First-principles data

[r2SCAN-D4/SMD//B3LYP-D4] aqueous-phase rupture of the Ge–Si linkage in Ge(SiH3)(OH)2-SiH3, a cluster mimicking SiGe, by a pair of HF molecules, adduct-free direct pathway, 1 M etchant as a preformed complex, 3 added explicit waters (remark: this method missed its lab check): ΔGRC relative to isolated reactants (T = 25 °C) = 11.1 kJ/mol, free energy of activation for step 1 (Ge-Si bond rupture with Ge-F bond formation) relative to the separate reactants at 25 °C = 142.7 kJ/mol, Gibbs free energy of the intermediate (bond cleaved, new group on the central atom) relative to the separated reactants at 25 °C = 137.6 kJ/mol, ΔG of the product complex vs. separated reactants (25 °C) = -11.2 kJ/mol
[ωB97M-V/SMD//B3LYP-D4] the aqueous cleavage of the Sn-O bond of Sn(OH)3-OSn(OH)3 (a cluster model of SnO2) by HF, 2 further explicit waters, etchant at 1 mol/L, a path on which the metal first binds the new group (remark: this method missed its lab check; includes the metal's uptake of water; the metal may hold too few waters; forms with a further bridge, which can be much lower, were left out): ΔGRC relative to isolated reactants (T = 25 °C) = -35.7 kJ/mol, G_rel of the Sn–F bond-forming, H-transfer transition state TS1 (25 °C, zero at separated reactants) = -33.1 kJ/mol, Gibbs free energy change from the separated reactants to the bond-intact intermediate bearing a new non-water ligand on the metal center at 25 °C = -98.5 kJ/mol, ΔG of TS2 vs. separated reactants (Sn–O cleavage, 25 °C) = -55.2 kJ/mol, ΔG of the product complex vs. separated reactants (25 °C) = -57.5 kJ/mol
[PBE0-D3(BJ)/SMD//B3LYP-D4] the aqueous cleavage of the W-O bond of WO2(OH)-OWO2OH (a cluster model of WO3) by OH⁻, 6 further explicit waters, etchant at 1 mol/L, hydrolysis (remark: this method missed its lab check; includes the metal's uptake of water; the metal may hold too few waters; forms with a further bridge, which can be much lower, were left out): ΔGRC relative to isolated reactants (T = 25 °C) = -107.4 kJ/mol, Gibbs free energy of activation for W–O bond cleavage at 25 °C relative to the separated reactants = -93.9 kJ/mol, ΔG of the product complex vs. separated reactants (25 °C) = -107.8 kJ/mol
[ωB97M-V/C-PCM//B3LYP-D4] Ga–As bond oxidation in Ga(OH)2(H2O)-AsH2 (GaAs cluster model) by aqueous Br2, stepwise oxidation mechanism, 3 additional explicit waters, etchant concentration 1 mol/L (remark: this method missed its lab check; includes the metal's uptake of water; the metal may hold too few waters): ΔGRC relative to isolated reactants (T = 25 °C) = -0.1 kJ/mol, Gibbs energy of the first intermediate relative to the separated reactants (with the bond whole and no new group other than water on the metal after the oxidant has split, 25 °C) = -110.1 kJ/mol, Gibbs energy of the second intermediate relative to the separated reactants (with the bond whole and no new group other than water on the metal after the oxidant has split, 25 °C) = -146.3 kJ/mol, Gibbs energy of the third transition state relative to the separated reactants (Ga-Br forms, Ga-As breaks and As-Br breaks, 25 °C) = -140.0 kJ/mol, ΔG of the product complex vs. separated reactants (25 °C) = -232.1 kJ/mol